Task: estimate the PET-OMAD-S (machine-learned potential) result for rhombohedral GeBiTe2 in R-3m.
Answer: G_VRH 18.03 GPa, modulus of elasticity (Hill average) 48.49 GPa, elastic tensor component C11 72.16 GPa, elastic tensor component C12 29.47 GPa, elastic tensor component C13 49.87 GPa and elastic tensor component C33 74.62 GPa

Task: estimate the MACE-MPA-0+D3(BJ) (machine-learned potential) result for a (010)-oriented monoclinic ScAlN2 surface in C2/m (4.5 Å film).
Answer: surface energy σ 3.08 J/m²